DFT results

The (001) surface of La4GeSb (P21/m) (8.6 Å film) was studied in PBEsol, where its γ_surf equals 0.91 J m⁻².